Simulation summary

Compound, Space group, System, Theory, Remark, Effective mass of electrons [mₑ], observed
K2TiBrCl5, No. 107, -, r2SCAN, doubtful, 2.37, -
Na2LiRhH6, Fm-3m, -, LDA, -, 0.71, -
GaAlS3, Cmc21, "sheet, 2 layers", TASK, doubtful, 0.32, -
RbNaSe, No. 129, -, HSEsol, -, 0.25, -
Cd5HgS3Te3, No. 8, -, optPBE-vdW, doubtful: the gap is so narrow that the bands may be inverted, 0.05, -
Mo3S3SeTe2, Cm, -, r²SCAN+D3(BJ), -, 0.76, -
MgBeSe2, No. 8, -, HSE06, doubtful, 0.42, -
InBiS, No. 12, -, r²SCAN+D3(BJ), -, 0.14, -
PoBiBr, No. 156, -, LDA, -, 0.11, -
BaSrIn4P4, P2/m, -, r2SCAN, -, 0.09, -
CsRbHCl, No. 160, -, PBEsol, -, 0.50, -
ZnAlAsSe, R3m, -, HSE12s, -, 0.15, -
Ca5MnP4, No. 8, -, r²SCAN+rVV10, not the ground state, 4.94, -
RbSc5Te2Se6, No. 8, -, LDA, -, 0.86, -
NbS2H, No. 160, -, r2SCAN, -, 0.70, -
SbSeCl, No. 166, "atomically thin sheet, 5 layers", LDA, -, 0.18, -
SrGe2I6, No. 12, -, vdW-DF2, -, 0.46, -
CaZnSbH, No. 166, -, PBEsol, -, 0.53, -
Pb3Zn2S5, No. 12, -, HSEsol+SOC, -, 0.25, -
CdSn5TeS5, No. 8, -, BEEF-vdW, -, 0.24, -
SrLa2SnO6, No. 14, -, N12, -, 0.55, -
AlGaSe2, Cm, -, r²SCAN+D3(BJ), doubtful, 0.44, -
HfTeSe4, No. 10, "atomically thin sheet, 2 layers", rVV10, doubtful, 0.20, -
β-silicon nitride, -, -, MS2, -, 0.50, "Si3N4 (amorphous): electron mass = 0.5 m_e (film, approximate value)"